With PET-OMAD-S (machine-learned potential), we obtain for Sc3In2YN6 (P2/m) a Voigt–Reuss–Hill shear modulus of 116.0 GPa, a polycrystalline Young's modulus (Hill) of 287.8 GPa, a Hill-averaged Poisson ratio of 0.240, a longitudinal wave velocity of the polycrystalline aggregate of 7.455 km s⁻¹, a vt (polycrystal) of 4.361 km s⁻¹ and a θD from the mean sound velocity of 625.6 K.

Calculations on Cr2Tl (I4/mmm) with GAM yield an average DOS within approximately ±0.2 eV of the Fermi level of 1.074 states/eV per atom and a ⟨vF⟩ of 2.434 10⁵ m/s.

With optB86b-vdW, we obtain for Pd3Zn (P-6m2) (fixed Cu3Zn cell) an average DOS within approximately ±0.2 eV of the Fermi level of 0.754 states/eV per atom and a ⟨vF⟩ of 4.630 10⁵ m/s.

With GAM, we obtain for LiRh2In (Fm-3m) an E_f of -0.22 eV atom⁻¹.